DFT results

| Compound | System | Functional | Remark | Result |
|---|---|---|---|---|
| Co5/Al(111) | energetically best mounded or standing shape | r2SCAN+rVV10 | - | shortest Co-Co distance within the cluster 2.27 Å; shortest distance to a surface Al atom 2.36 Å; net Hirshfeld spin moment on the cluster 8.9 μB; adhesion energy against the free cluster frozen in this shape (positive if bound) 8.56 eV |
| amorphous Ta<sub>2</sub>O<sub>5</sub> with 4.7×10¹⁴ OH/cm² | reaction O-H* + Ru(EtCp)(dmpd) → O-Ru(EtCp)* + Hdmpd (Ru(EtCp)(dmpd) = (2,4-dimethylpentadienyl)(ethylcyclopentadienyl)ruthenium), simulation cell cross-section 1.27 nm² | HSE06-D3(BJ)//r2SCAN+rVV10 | not checked against measurements; one patch of a glass that a learned potential made; the slab has a lower form | reaction energy (from the separated reactants to the adsorbed products) -1.07 eV; reaction energy (from the separated reactants to the separated products) 0.79 eV; reaction energy (from the separated reactants to the separated products, with the surface annealed) -0.03 eV; desorption energy of the gaseous product 1.86 eV |